crystal, symmetry, theory, result
rhombohedral ZrUC2, "R-3m, No. 166", r2SCAN meta-GGA, ρ_calc 10.18 g/cc; cohesive energy per atom 7.20 eV/atom
LaO(NO3), R32, r2SCAN meta-GGA, ρ_calc 4.65 g/cc; E_hull (compound itself excluded from the hull) 28 meV/atom; cohesive energy per atom 5.15 eV/atom